{"formula": "O diffusion along the Σ5 (001) twist grain boundary in bcc Mo", "xc": "RPBE", "remark": "the same calculation in r2SCAN missed its lab check", "energy of substitutional O relative to the lowest-energy O configuration there [eV]": 1.02, "E(O_i) − E(most stable O state there) [eV]": 0.00}